Calculated properties

Calculations on Hg substituting for Ga in La2GaAlO6 (space group R-3) (1 in 4) with MACE-MPA-0 (machine-learned potential) yield a substitution energy of 5.88 eV.

Calculations on a substitutional sodium impurity at the magnesium site (site 1 of 2) in SnMg2S4 (space group Pnma, orthorhombic) (1 in every 8 substituted) with MACE-MPA-0 (machine-learned potential) yield a substitution energy of 1.47 eV.

Calculations on a substitutional indium impurity at the magnesium site in MgB2TiO6 (space group R-3, rhombohedral) (1 in every 4 substituted) with LAK (remark: doubtful: it includes the strain energy of another functional's geometry) yield a substitution energy of 3.41 eV.

Calculations on a substitutional gallium impurity at the cadmium site in CdIn2O4 (cadmium indium oxide) (space group I41/amd, tetragonal) (1 in every 4 substituted) with optB88-vdW (remark: doubtful: it includes the strain energy of another functional's geometry) yield a substitution energy of -0.55 eV.

Calculations on a substitutional antimony impurity at the ruthenium site (site 2 of 2) in Ru3PbO8 (space group C2/m, monoclinic) (1 in every 6 substituted) with DFT-PBEsol yield a substitution energy of -0.44 eV.

Calculations on a substitutional lead impurity at the scandium site in InScN2 (space group R-3m, rhombohedral) (1 in every 7 substituted) with PET-OMat-S (machine-learned potential) yield a substitution energy of 6.50 eV.

Calculations on Mn substituting for Ti in TiNbCN (space group R3m) (1 in 7) with SevenNet-0 (machine-learned potential) yield a substitution energy of 3.07 eV.

With DFT (LDA), we obtain for a substitutional tin impurity at the bismuth site (site 1 of 3) in tsumoite (bismuth monotelluride) (1 in every 18 substituted) (remark: doubtful: it includes the strain energy of another functional's geometry) a substitution energy of 0.02 eV.

Calculations on a substitutional tellurium impurity at the arsenic site in chalcopyrite magnesium silicon arsenide (1 in every 16 substituted) with rSCAN (remark: doubtful: it includes the strain energy of another functional's geometry) yield a substitution energy of 1.27 eV.

Calculations on a substitutional fluorine impurity at the oxygen site (next to 2 Nb and 1 W) in VWNb2O8 (space group P2/m, monoclinic) (1 in every 16 substituted) with DFT (r2SCAN) (remark: doubtful: it includes the strain energy of another functional's geometry) yield a substitution energy of 0.37 eV.

Calculations on a substitutional vanadium impurity at the titanium site in TiSi2TaC4 (space group P3m1, trigonal) (1 in every 4 substituted) with DFT-PBE yield a substitution energy of 0.66 eV.

With DFT-PBE, we obtain for Al substituting for Ga (site 6 of 6) in Ga6AsSb5 (space group Cm) (1 in 18) (remark: doubtful: it includes the strain energy of another functional's geometry) a substitution energy of 0.01 eV.

With DFT-PBE, we obtain for a substitutional phosphorus impurity at the silicon site (site 1 of 2) in 4H-carborundum (1 in every 16 substituted) a substitution energy of 2.10 eV.

With rev-vdW-DF2, we obtain for a substitutional chlorine impurity at the tellurium site (site 2 of 7) in GeBi2Sb2Te7 (space group P3m1, trigonal) (1 in every 21 substituted) (remark: doubtful) a substitution energy of -0.28 eV.

With PET-MAD-S 1.6 (machine-learned potential), we obtain for Zn substituting for Al in RhCuAl4 (space group I422) (1 in 16) a substitution energy of 0.42 eV.

With PET-OMAD-S (machine-learned potential), we obtain for a substitutional phosphorus impurity at the carbon site (next to 3 Si and 1 Ta) in TaSiC2 (space group R3m, rhombohedral) (1 in every 14 substituted) a substitution energy of -0.20 eV.